Calculated properties

- Sn2SeO3 in R-3m: HSE06@PBE calculated direct gap E$_{g}$,dir 2.712 eV
- Au$_{3}$Ag$_{3}$In$_{2}$ in P$\bar{6}$m2, No. 187: PBE+D3 (remark: doubtful: it includes the strain energy of another functional's geometry) formation enthalpy -0.1 eV per atom